{"formula": "ZnO (P63mc) with Mo on 6.25% of the Zn sites (2.6×10²¹ cm⁻³)", "case": "periodic array of neutral dopants, at the undoped r2SCAN lattice, no spin-orbit coupling", "xc": "r2SCAN", "remark": "not checked against measurements", "height of the Fermi level above the conduction band bottom in the undoped crystal with the same free-electron density and a uniform neutralising background [eV]": 1.785}
{"formula": "TiO₂ (anatase, 8 f.u. cell, 3 Ce in place of Ti)", "case": "space group P1, single quasi-random configuration, relaxed stress-free cell, referred to ideal anatase axes with a ≤ b", "xc": "r²SCAN+rVV10", "remark": "not checked against measurements; the anatase cell is probably only metastable; the anatase cell is partly reconstructed; functionals give different forms of the anatase cell; functionals disagree on how polar it is; the relaxation didn't fully converge; includes local shifts around the defects", "average polar shift of Ti in the a direction [Å]": 0.075, "b component of the average Ti polar displacement [Å]": 0.088, "average polar displacement of Ti along c [Å]": 0.106, "P_ion (formal charges) [μC cm⁻²]": 24.2}
{"formula": "gas-phase dissociative ionization e⁻ + Mo(NtBu)2(NH2) → Mo(NtBu)2⁺ + NH2 + 2 e⁻", "xc": "B2GP-PLYP-D3(BJ)//ωB97X-D3(BJ)", "remark": "not checked against measurements; spin-contaminated", "minimum energy thermochemically required for the reaction at 0 K [eV]": 10.61}
{"formula": "bimolecular gas-phase addition step HCl + MoOCl₄ → Mo(OH)Cl₅", "xc": "ωB97M-V//ωB97X-D3(BJ)", "remark": "not checked against measurements", "enthalpy change of the reaction at 298 K [kJ mol⁻¹]": 93.1, "reaction Gibbs free energy (T = 100 °C, p = 1 bar) [kJ mol⁻¹]": 143.3, "reaction Gibbs free energy (T = 200 °C, p = 1 bar) [kJ mol⁻¹]": 157.0, "reaction Gibbs free energy (T = 300 °C, p = 1 bar) [kJ mol⁻¹]": 170.6, "reaction Gibbs free energy (T = 400 °C, p = 1 bar) [kJ mol⁻¹]": 184.2}
{"formula": "the gas-phase oxidative addition IrCl(CO)3 + Si2H6 → Ir(SiH3)2Cl(CO)3", "xc": "ωB97M-V//ωB97X-D3(BJ)", "Eckart tunnelling factor κ at 100 °C for the highest TS": 1, "Eckart tunnelling factor κ at 200 °C for the highest TS": 1, "Eckart tunnelling factor κ at 300 °C for the highest TS": 1, "Eckart tunnelling factor κ at 400 °C for the highest TS": 1}
{"formula": "gaseous CoF2(OH)", "case": "name: difluoro(hydroxo)cobalt", "xc": "B2GP-PLYP-D3(BJ)//ωB97X-D3(BJ)", "remark": "not checked against measurements; a ground state's spin is unsure", "adiabatic ionisation energy [eV]": 11.61}
{"formula": "amorphous Si3N4 with 4.3 NH2 and 4.3 NH per nm²", "case": "reaction N-H* + HfCp(NMe2)3 → N-Hf(C5H5)(NMe2)2* + HNMe2 (HfCp(NMe2)3 = (cyclopentadienyl)tris(dimethylamido)hafnium) at a full inhibitor layer of butanoic acid (bound by nPrCOOH + NH2* → C4H7O2* + NH3; 4.3 per nm²), 1.16 nm² cell, gas at 10 Pa", "xc": "transition-state theory on optB88-vdW//r²SCAN+rVV10", "remark": "not checked against measurements; from a constrained structure, not a true saddle; its edge-sharing tetrahedra may be unusually reactive; one patch of a glass that a learned potential made; the final products' energy is unknown; the slab has a lower form; with estimated vibrations", "log10 of the site-normalized net reaction rate in s⁻¹ at 150 °C, with competing channels neglected": -60.7, "log10 of the site-normalized net reaction rate in s⁻¹ at 250 °C, with competing channels neglected": -49.9, "log10 of the site-normalized net reaction rate in s⁻¹ at 350 °C, with competing channels neglected": -42.6}
{"formula": "gas-phase ion-pair formation e⁻ + InMe2(iPr) → InMe(iPr)⁺ + CH3⁻ + e⁻", "xc": "PBE0-D3(BJ)//ωB97X-D3(BJ)", "remark": "not checked against measurements", "minimum energy thermochemically required for the reaction at 0 K [eV]": 8.29}
{"formula": "second intermediate state on the reaction path for Ga–As bond rupture by HBr in water-solvated Ga(OH)₂(H₂O)-AsH₂ (cluster model for GaAs)", "case": "3 further explicit waters, etchant at 1 mol/L, its parts already together, a path on which the metal first binds the new group; at this point: with the bond whole and a new group other than water on the metal", "xc": "ωB97M-V/SMD//B3LYP-D4", "Wiberg bond index of the Ga–As bond to the leaving group": 0.71, "IAO charge on the central Ga atom [e]": 0.97, "IAO charge on the leaving As [e]": 0.42, "Wiberg bond order of the new Ga–Br bond": 0.89}
{"formula": "sapphire (Al₂O₃)", "case": "C interstitial (Cᵢ), charge +1, spin 1/2, about C1 symmetry, nucleus: Al with 6 O at 1.84 to 2.03 Å, 2.5 Å from the atom with the most spin", "xc": "PBEsol on HSE06 geometries", "remark": "this charge is never the stable one; the isotropic part lacks core polarization", "²⁷Al Fermi contact coupling A_iso [MHz]": 24.5, "axial part b of the aluminum-27 hyperfine interaction (A∥ = A_iso + 2b) [MHz]": 1.56}
{"formula": "HN(CH3)2 adsorbed on Al/Co-terminated CoAl(110)", "xc": "r²SCAN+rVV10//rev-vdW-DF2", "remark": "the same calculation in rev-vdW-DF2 missed its lab check on binding energies; the slab's lower magnetic state isn't used", "harmonic free energy of adsorption at 10 Pa and 200 °C [eV]": 0.04, "harmonic free energy of adsorption at 10 Pa and 300 °C [eV]": 0.31, "harmonic free energy of adsorption at 10 Pa and 400 °C [eV]": 0.56}
{"formula": "fluorinated silicate glass (SiOF) containing 7 at.% F (Si₃₆F₈O₆₈ cell)", "case": "reaction Si-F + HCl → Si-Cl + HF of one molecule with one Si-F bond, attack at a single representative 1.58 Å bond, on a four-coordinate Si with F at 1.58 Å and O at 1.60, 1.60 and 1.63 Å, departing F bound to 1 Si", "xc": "r²SCAN+rVV10", "remark": "the glass is a bond-switching model", "computed gamma-point energy gap of the simulation cell before exposure to the molecule [eV]": 6.42, "computed Γ–Γ gap of the periodic cell at the reactant-complex geometry [eV]": 5.96, "computed transition-state band gap at Γ [eV]": 6.22, "computed product-state energy gap of the cell at the Gamma point [eV]": 6.34}
{"formula": "non-crystalline InGaZnO₄ formed by cooling at 270 kelvin per picosecond", "case": "O atom (bonded to 1 In and 2 Ga; 2.68 Å from the defect) at an O vacancy holding one H (charge -1; as H on metal; the missing O was bonded to 2 In and 1 Zn; nearest metals In at 1.9 Å, In at 2.0 Å, In at 2.6 Å, Ga at 3.2 Å and Ga at 3.3 Å)", "xc": "LAK on r²SCAN geometries", "remark": "such values missed their lab check; a learned potential made the glass; metals trap two of the electrons, and in HSE06 such forms are almost never as stable as charge +1; includes a lasting rearrangement of the glass", "oxygen-17 quadrupolar coupling C_Q [MHz]": 4.62}
{"formula": "clean Ru(0001)", "case": "reaction MoO2Cl2 → MoO2Cl* + Cl* at a full inhibitor layer of aniline (bound by aniline → C6H6N* + ½ H2; 1.9 per nm²), 1.57 nm² supercell", "xc": "optB88-vdW//r²SCAN+rVV10", "remark": "not checked against measurements", "energy change of reaction from isolated reactants to adsorbed products [eV]": -3.50}
{"formula": "gaseous FeOF2⁺", "case": "cation of: difluorooxoiron", "xc": "ωB97M-V//ωB97X-D3(BJ)", "remark": "a ground state's spin is unsure; spin-contaminated", "multiplicity of the electronic ground state": 4}
{"formula": "HfO₂ (polar orthorhombic Pca2₁) doped with Ga on 18.8% of the cation sublattice and charge-balanced by vacancies on 4.69% of O sites", "case": "zero stress, single Hf₂₆Ga₆O₆₁ SQS, single domain, axis 1 ∥ long axis, axis 3 ∥ P (fluorite reference)", "xc": "r²SCAN+rVV10", "remark": "not checked against measurements", "C44 [GPa]": 79, "C55 [GPa]": 58, "C66 [GPa]": 99}